Simulation summary

HfNH (space group F-43m, no. 216) by PBEsol+SOC -> calculated band gap 1.86 eV
AuCd-type NbPt by rSCAN -> density of states within about 0.2 eV of the Fermi level 0.831 states/eV per atom, mean Fermi velocity 4.212 10⁵ m/s
InGaPBi (space group P3m1, no. 156) by rMS-RPBEl -> volume 29.2 Å³/atom
CaMg7O8 (space group P3m1, no. 156) by DFT (r2SCAN) -> elastic constant C13 96.29 GPa, elastic constant C33 103.5 GPa, elastic constant C44 60.36 GPa, Poisson's ratio (Hill average) 0.342, longitudinal speed of sound in a polycrystal 7.569 km/s, transverse speed of sound in a polycrystal 3.708 km/s
BaPtCd3 (space group I4mm, no. 107) by SevenNet-l3i5 (machine-learned potential) -> lowest optical phonon at the zone centre (negative if imaginary) 46.27 cm⁻¹
ZrSnO4 (space group I-4m2), +0.8% biaxial strain in the (001) plane by rigid-ion Morse (force field) -> volume 13.9 Å³/atom
IrCu7 (space group Fm-3m, no. 225) by hybrid DFT (HSE06) (remark: doubtful: it includes the strain energy of another functional's geometry) -> formation energy 0.04 eV/atom
InGa2AlO6 (space group R-3, no. 148), +1.5% biaxial strain in the (0001) plane, other dimensions held by DFT (r2SCAN) -> energy relative to the unstrained cell 8.017 meV/atom, mean in-plane stress, positive in tension 7.902 GPa